Calculated properties

Within LDA, a sheet of SnBiSbS4 (two layers, parallel, S over Sb) (remark: doubtful) is found to have an ionization potential (IP) of 5.9 eV. MgZnCd<sub>2</sub>Se<sub>4</sub> (space group Pm) (1:1 superlattice) was studied in HSE06@PBE, where its calculated electronic band gap equals 1.8 eV. Within r2SCAN, CaBrCl (calcium bromide chloride) (space group F-43m) (1:1 superlattice) is found to have a crystal density of 3.106 g/cc, a mean distance to the closest neighbouring atom of 2.999 angstrom, a unit-cell edge length a of 6.927 angstrom, a mean separation ⟨d⟩ between chlorine and its 4 closest neighbors of 2.999 angstrom and a mean separation ⟨d⟩ between bromine and its 4 closest neighbors of 2.999 angstrom. Within PBE, CoCuP<sub>4</sub> (space group P-1) is found to have an electronic density of states near the Fermi level (within about 0.4 eV) of 0.221 states/eV per atom. A sheet of GeBiSbSe4 (two layers, turned 180°, Se over a deeper Se) was studied in rev-vdW-DF2, where its unit-cell edge length a equals 4.040 angstrom, its mean distance to the closest neighbouring atom equals 2.807 angstrom, its vertical height h between the lowest and highest atoms equals 23.90 angstrom and its centre-to-centre interlayer spacing equals 13.34 angstrom. Al<sub>2</sub>PAs (space group P-4m2) was studied in PBE+D3, where its hole effective mass m<sub>h</sub>* harmonically averaged over directions equals 0.290 mₑ. TiMo<sub>2</sub>RuCN (space group Pmm2) (2:2 superlattice) was studied in PET-OMAD-S (machine-learned potential), where its modulus of rigidity (Hill average) equals 118.1 GPa, its isotropic Young's modulus in the Voigt–Reuss–Hill (VRH) scheme equals 305.2 GPa, its polycrystalline Poisson's ratio ν (Hill average) equals 0.292, its polycrystalline longitudinal sound velocity equals 6.809 km/s, its polycrystalline shear wave velocity equals 3.689 km/s and its θ<sub>D</sub> from the mean sound velocity equals 539.9 K. PdPtSi2 (space group P21/m) (1 + 1 superlattice) was studied in rSCAN (remark: doubtful: it includes the strain energy of another functional's geometry), where its enthalpy of formation equals -0.6 eV/atom. Au2CuPdIn3Sn (space group Pm) (2 + 2 superlattice) was studied in PBE, where its enthalpy of formation equals -0.2 eV/atom. Within HSE06@PBE, MgSnSe<sub>2</sub> (space group Pm) is found to have a calculated electronic band gap of 1.5 eV. B2AsSb (space group R3m) was studied in revPBE, where its CBM effective mass equals 0.30 mₑ. Within PBE+D3(BJ), a sheet of TaSSe (parallel bilayer, Se-on-S stacking) is found to have a calculated electronic band gap of 0.0 eV. Sc2TaNbO8 (space group Cmmm) (1 + 1 superlattice) was studied in RPBE (remark: doubtful: it includes the strain energy of another functional's geometry), where its enthalpy of formation equals -2.9 eV/atom. CdAlGaS4 (space group I-4) (1 + 1 superlattice) was studied in PBE (remark: doubtful), where its hole effective mass m<sub>h</sub>* harmonically averaged over directions equals 2.034 mₑ. AlGaPAs (space group P-4m2) (2:2 superlattice) was studied in PBEsol, where its crystal density equals 3.912 g/cc, its mean distance to the closest neighbouring atom equals 2.394 angstrom, its unit-cell edge length a equals 3.934 angstrom, its cell length c equals 11.12 angstrom, its mean separation ⟨d⟩ between gallium and its 4 closest neighbors equals 2.406 angstrom and its mean separation ⟨d⟩ between aluminum and its 4 closest neighbors equals 2.411 angstrom. Within PBEsol, Cs<sub>2</sub>Cd<sub>2</sub>Br<sub>3</sub>Cl<sub>3</sub> (space group R-3m) (1:1 superlattice) is found to have a calculated electronic band gap of 1.0 eV. hexagonal FeNiGe was studied in PBE, where its enthalpy of formation equals -0.2 eV/atom. CrMo (space group Cmmm) (1:1 superlattice) was studied in PBEsol, where its mean separation ⟨d⟩ between molybdenum and its 8 closest neighbors equals 2.592 angstrom. A sheet of Bi2S3 was studied in SCAN, where its ionization potential (IP) equals 6.6 eV. A sheet of HfSTe (parallel bilayer, S-on-Hf stacking) was studied in r2SCAN, where its CBM depth below vacuum equals 5.2 eV. Ti2NbVCr2N6 (space group P3m1) (1 + 1 superlattice) was studied in PET-OMat-S (machine-learned potential), where its modulus of rigidity (Hill average) equals 122.3 GPa, its isotropic Young's modulus in the Voigt–Reuss–Hill (VRH) scheme equals 316.4 GPa, its highest Γ-point phonon frequency of the simulation cell equals 587.8 1/cm, its polycrystalline Poisson's ratio ν (Hill average) equals 0.293, its polycrystalline longitudinal sound velocity equals 8.163 km/s and its polycrystalline shear wave velocity equals 4.416 km/s. La3Lu (space group Imm2) was studied in r2SCAN+SOC (remark: doubtful: it includes the strain energy of another functional's geometry), where its enthalpy of formation equals 0.0 eV/atom. A sheet of Bi<sub>2</sub>Se<sub>3</sub> (bismuth selenide) (bilayer, parallel stacking, Se above subsurface Se) was studied in PBE+D3(BJ), where its interlayer binding energy E<sub>b</sub> of the two sheets equals 0.397 J m-2. A sheet of WSSe (parallel bilayer, S-on-W stacking) was studied in rSCAN (remark: doubtful), where its CBM depth below vacuum equals 3.4 eV. NaAgO (space group P4/mmm) (2 + 2 superlattice) was studied in PBEsol, where its crystal density equals 5.578 g/cc, its mean distance to the closest neighbouring atom equals 2.388 angstrom, its unit-cell edge length a equals 3.924 angstrom, its cell length c equals 11.36 angstrom, its mean separation ⟨d⟩ between sodium and its 4 closest neighbors equals 2.371 angstrom and its mean separation ⟨d⟩ between silver and its 4 closest neighbors equals 2.476 angstrom. Within PBE+D3(BJ), InBNAs (space group R3m) (remark: doubtful: it includes the strain energy of another functional's geometry) is found to have an enthalpy of formation of -0.1 eV/atom. Within r2SCAN, TiWSeS (space group P3m1) is found to have an electronic density of states near the Fermi level (within about 0.4 eV) of 0.671 states/eV per atom. W<sub>2</sub>HfTiO<sub>8</sub> (space group Pmmm) (1:1 superlattice) was studied in PBEsol (remark: doubtful: it includes the strain energy of another functional's geometry), where its enthalpy of formation equals -2.5 eV/atom. In experiments on NiTa2 (C16, I4/mcm), the band gap is 0 eV (a metal, no gap). NiTa<sub>2</sub> (space group Fm-3m) was studied in PBEsol, where its calculated electronic band gap equals 0.0 eV. Within PBE+D3(BJ), Ga<sub>4</sub>P<sub>3</sub>N (space group Amm2) (remark: doubtful: it includes the strain energy of another functional's geometry) is found to have an enthalpy of formation of -0.3 eV/atom. A sheet of GeSe (germanium selenide) (bilayer, one layer rotated by 180°, Ge directly above Ge) was studied in HSE06@PBE, where its calculated electronic band gap equals 1.6 eV. Within RPBE, Ga<sub>2</sub>AlBP<sub>4</sub> (space group Pm) is found to have an enthalpy of formation of -0.3 eV/atom.